Simulation summary

We ran rev-vdW-DF2 on r2SCAN+rVV10 geometries on one H2O molecule in amorphous-phase SiO2 (at one supercell's bottleneck, with a closest H–O contact of 1.79 Å and its centre 2.11 Å from the nearest atom of the empty host) (remark: the same calculation in r2SCAN+rVV10 missed its lab check on average over such films; a learned potential made the glass) and found that its barrier to permeation (highest point of the easiest path through the glass, relative to the free gas) is 0.24 eV and its barrier to diffusion (highest point of the easiest path through the glass, relative to the lowest site) is 0.63 eV.

When diffusion of the Al vacancy along the (112)[1-10] symmetric tilt grain boundary in θ-CuAl2 is calculated with PBEsol (remark: not checked against measurements), the migration barrier (along [1-10]) is 1.24 eV, the migration barrier (along [11-1]) is 1.24 eV, the migration barrier in the easiest direction minus the bulk's is 0.72 eV and the migration barrier in the easiest direction minus the bulk's, plus the segregation energy is -0.70 eV.

When the gas-phase dissociative electron attachment e⁻ + Hf(vinyl)Cl3 → Hf(vinyl)Cl2 + Cl⁻ is calculated with r2SCAN-D4//ωB97X-D3(BJ) (remark: not checked against measurements), the thermochemical threshold energy at 0 K is 1.67 eV.

When the aqueous cleavage of the Si-N bond of Si(NH2)2F-NHSiH3 (a cluster model of silicon nitride) by H2O2 (keeping its O-O bond) (3 further explicit waters, etchant at 1 mol/L, associative path) is calculated with ωB97M-V/SMD//B3LYP-D4 (remark: this method missed its lab check; probably overstates the barrier, as another protonated group would leave first; ωB97M-V's Si-N barriers are far below those from measured etch rates), the Gibbs energy barrier at 25 °C (largest rise from the reactants or any minimum reached first) is 52.7 kJ/mol and the log10 of the Eyring rate per bond in s⁻¹ (25 °C, 1 mol/L of etchant) is 3.6.

When the aqueous equilibrium [Ba(H2O)9]²⁺ + C2H4NO2⁻ ⇌ [Ba(C2H4NO2)(H2O)8]⁺ + H2O (ligand, in any protonation state: glycinate) is calculated with ωB97M-V/SMD//B3LYP-D4 with 12 explicit outer waters (remark: this method missed its lab check; the method's mean absolute error on like measurements is 1.8 log units), the log10 of the binding constant at 25 °C is -1.5 and the standard Gibbs energy of reaction at 25 °C is 8.5 kJ/mol.

We ran r2SCAN-D4//ωB97X-D3(BJ) on the gas-phase ion-pair formation e⁻ + BH(OH2) → B(OH2)⁺ + H⁻ + e⁻ (remark: not checked against measurements; a structure keeps a stray imaginary mode; the neutral has a lower form) and found that its thermochemical threshold energy at 0 K is 9.27 eV.

We ran HSE06-D3(BJ)//r2SCAN+rVV10 on the etch step (*Si)2CF2 + HF(g) → (*Si)CHF2 + *SiF (HF breaking the C-Si back bond; once the site has reacted with 1 F2; C in place of the reacting Si atom) on Si(100)-(2×1):F with one F per dimer atom (lateral cell size: 1.18 nm²) (remark: not checked against measurements) and found that its adsorption energy before reaction (negative if bound) is -0.23 eV and its reaction energy (from the separated reactants to the product) is -1.11 eV.

We ran ωB97X-D3(BJ) on gaseous RuF5⁺ (triplet, cation of: ruthenium pentafluoride) and found that its Hirshfeld charge on the Ru atom is 1.24 e, its least positive Hirshfeld charge on one F atom is -0.11 e, its most positive Hirshfeld charge on one F atom is -0.01 e, its Hirshfeld spin population on the Ru atom is 1.27, its lowest Hirshfeld spin population on one F atom is 0.04 and its highest Hirshfeld spin population on one F atom is 0.30.

We ran r2SCAN on an O atom (bonded to 3 Ga; 2.55 Å from the defect) at interstitial H (charge -1; as a hydroxyl; nearest metals In at 2.7 Å, In at 2.8 Å, In at 2.9 Å, Ga at 2.9 Å and Ga at 2.9 Å) in amorphous InGaZnO_x (In/Ga/Zn molar ratio 2/1/1) (remark: such values missed their lab check; a learned potential made the glass; metals trap two of the electrons, and in HSE06 such forms are almost never as stable as charge +1; includes a lasting rearrangement of the glass; the sign means little, as η is near 1) and found that its quadrupole coupling C_Q of ¹⁷O is 4.54 MHz and its field-gradient asymmetry η is 0.96.

When gaseous ScHCl2 (name: dichlorohydridoscandium) is calculated with PBE0-D3(BJ)//ωB97X-D3(BJ) (remark: not checked against measurements), the vertical ionization energy is 10.57 eV, the adiabatic ionization energy (the cation is rearranged) is 9.09 eV, the vertical electron affinity is 1.34 eV, the adiabatic electron affinity is 1.55 eV and the anion vertical detachment energy is 1.82 eV.

When the reaction Mo(NtBu)2(NMe2)2 → Mo(NtBu)2(NMe2)* + NMe2* (Mo(NtBu)2(NMe2)2 = bis(tert-butylimido)bis(dimethylamido)molybdenum) at a full inhibitor layer of pyridine (bound by pyridine → C5H4N* + ½ H2; 4.6 per nm²) on bare Mo(110) (1.54 nm² cell) is calculated with rev-vdW-DF2//r2SCAN+rVV10 (remark: not checked against measurements; from a constrained structure, not a true saddle), the transition-state energy (relative to the separated reactants) is 3.94 eV, the activation barrier (from the adsorbed state) is 4.60 eV and the shift of the transition-state energy by the inhibitor (inhibited less uninhibited surface, each at its best site) is 7.96 eV.

We ran r2SCAN on interstitial N in β-Si3N4 in P63/m (charge -1, C1 symmetry, local vibrational mode: the 2nd highest of 2 found about its light atoms, mostly of atoms other than the defect's N, in a phonon gap) (remark: the structure may be metastable in r2SCAN; the defect has a further local mode, which wasn't calculated; may lie within the host's longitudinal optical band) and found that its share of the mode's kinetic energy (on a Si 1.83 Å from the defect's N) is 0.32, its share of the mode's kinetic energy (on an N 1.54 Å from the defect's N) is 0.22, its share of the mode's kinetic energy (on a nearby Si) is 0.05 and its share of the mode's kinetic energy (on the defect's N) is 0.04.

We ran LAK on r2SCAN geometries on an In atom (bonded to 5 O; 3.60 Å from the defect) at an O vacancy holding one H (charge +1; as H on metal; the missing O was bonded to 2 In, 1 Ga and 1 Zn; nearest metals Ga at 1.8 Å, Zn at 2.0 Å, In at 2.5 Å, In at 3.1 Å and In at 3.7 Å) in amorphous InGaZnO4 with a low mass density of 5.24 g cm⁻³ (remark: such values missed their lab check, which had only other elements; a learned potential made the glass) and found that its quadrupole coupling C_Q of ¹¹⁵In is -191 MHz.

When gaseous VCl is calculated with ωB97M-V//PBE0-D3(BJ), the energy of the broken-symmetry triplet relative to the quintet is 51.6 kJ/mol.

We ran RPBE//rev-vdW-DF2 on N/Ti-terminated TiN(100) with adsorbed CH3C(CH2)CH3 (remark: the same calculation in rev-vdW-DF2 missed its lab check) and found that its adsorption energy (negative if bound) is 0.29 eV and its formation energy (against CH4(g) and H2(g)) is 3.97 eV.

We ran r2SCAN+rVV10 on wurtzite AlN with Zn on 8.33% of the cation sites and Ti on 8.33% of the cation sites ((0001) film at +3% biaxial strain, one quasi-random Al40Zn4Ti4N48 cell, single domain) and found that its clamped-ion piezoelectric constant e33 is -0.39 C/m², its internal-strain part of the piezoelectric constant e33 is 2.92 C/m² and its clamped-ion elastic constant C33 is 392 GPa.

We ran HSE06 on interstitial O near the interface of amorphous Al2O3 on amorphous InGaZnO4 (1.5 Å into the amorphous InGaZnO4 from interface 1, bonded to 1 O at charge +2, bonded to 1 Al + 1 Ga at charge -2) (remark: one site in one model) and found that its net spin moment (charge state +1) is 1 μB, its length of the O atom's shortest bond, to O (charge state +1) is 1.301 Å, its intrinsic atomic orbital (IAO) charge of the O atom (charge state +1) is -0.15 e and its largest Hirshfeld spin of one atom, on O (charge state +1) is 0.52 μB.

When the gas-phase reaction Al(CH3CH(CH2)CH3)Cl2 → Al(CH3CHCH2)Cl2 + CH3 is calculated with CCSD(T)//PBE0-D3(BJ) (remark: not checked against measurements), the reaction enthalpy at 298 K is 331.7 kJ/mol.

We ran detailed balance with unit sticking on optB88-vdW//rev-vdW-DF2 on Ru(chd)(CO)3 adsorbed on Ru(0001) (chd: 1,3-cyclohexadiene) (remark: the same calculation in rev-vdW-DF2 missed its lab check on binding energies) and found that its log10 of the desorption rate constant in s⁻¹ (200 °C) is -16.0, its log10 of the desorption rate constant in s⁻¹ (300 °C) is -9.6 and its log10 of the desorption rate constant in s⁻¹ (400 °C) is -5.2.

When 2H-phase MoSe2 (P63/mmc) with 3.12% Nb-for-Mo substitution (dopant concentration 5.0×10²⁰ cm⁻³) (layered bulk, neutral dopants in a periodic supercell, undoped r2SCAN+rVV10 lattice parameters, without SOC) is calculated with r2SCAN on r2SCAN+rVV10 geometries (remark: the same calculation in HSE06 missed its lab check), the calculated change in the band gap on doping (between the host-like band edges) is -0.026 eV.

When wurtzite AlN with Ca on 33.3% of the cation sites and Ta on 16.7% of the cation sites (stress-free, one quasi-random Al24Ca16Ta8N48 cell, single domain) is calculated with r2SCAN (remark: the same calculation in r2SCAN+rVV10 missed its lab check; uncertain, as one strain is very soft), the piezoelectric constant d31 is -9.9 pm/V and the piezoelectric constant d15 is -3.8 pm/V.

We ran r2SCAN+rVV10 on an unsupported 5-cation-layer ZrO2 (111) slab cleaved from the cubic Fm-3m phase (at +1.5% biaxial strain, bare, held to its symmetry) (remark: not checked against measurements; keeps its phase only while its symmetry is held) and found that its mean bond length of O bound to 3 cations (at the surface) is 2.24 Å, its mean Bader charge of O bound to 3 cations (at the surface) is -1.35 e, its mean bond length of O bound to 4 cations (at the surface) is 2.20 Å and its mean Bader charge of O bound to 4 cations (at the surface) is -1.35 e.

We ran r2SCAN on a P vacancy defect in cubic indium monophosphide in F-43m (M_tot = 0 μ_B at q = +3, M_tot = 1 μ_B at q = +2) (remark: one charge is never the lowest (negative U); such barriers missed their lab check, and real ones can be far lower) and found that its Marcus capture barrier (electron capture at charge +3) is 0.10 eV, its classical capture barrier from the configuration-coordinate curves (hole capture at charge +2) is 0.07 eV and its Marcus capture barrier (hole capture at charge +2) is 0.07 eV.

When the reaction MoOCl4 → MoOCl3* + Cl* at a full inhibitor layer of acetic acid (bound by AcOH → C2H3O2* + ½ H2; 7.4 per nm²) on bare W(110) (1.48 nm² cell, gas at 10 Pa) is calculated with transition-state theory on optB88-vdW//r2SCAN+rVV10 (remark: not checked against measurements; each molecule is taken to wait as the bound ion; from a constrained structure, not a true saddle; the inhibitors move aside, over an unknown barrier; the top may be a constrained point on the way into the layer; with estimated vibrations), the log10 of the reverse rate constant in s⁻¹ (400 °C) is 1.1.